First-principles data

With DFT-HSE06, we obtain for interstitial H near the interface of pseudomorphic Si on Si0.75Ge0.25(001) (2.7 Å from interface 1 inside Si0.75Ge0.25, charge-dependent bonding: 2 Si at +1, 1 Si at -1) (remark: one site in one model; this method missed its lab check) a (+1/-1) charge transition level above the VBM of Si0.75Ge0.25 of 0.58 eV, an E_CBM(Si0.75Ge0.25) − ε(+1/-1) of 0.43 eV, a +1/-1 trap level above the silicon valence band edge of 0.74 eV and an E_C − E_t (+1/-1, Si) of 0.24 eV.
Calculations on interstitial H near the interface of SiO2 on Si0.75Ge0.25(110) strained to Si (9.4 Å into the Si0.75Ge0.25 from interface 2, bonded to 1 Ge + 1 Si at charge +1, bonded to 1 Si at charge -1) with DFT-r2SCAN (remark: one site in one model; includes a wider rearrangement of the stack; its depth differs with its charge; the same calculation in HSE06 missed its lab check) yield a (+1/-1) charge transition level above the VBM of Si0.75Ge0.25 of 0.31 eV.